At the PBEsol level, HfSrBaSe4 [#6] (remark: doubtful: the cell and its end members may not have kept one structure) shows a mixing enthalpy with respect to P21/m Ba2HfSe4 and P21/m Sr2HfSe4 of 9.831 meV/atom.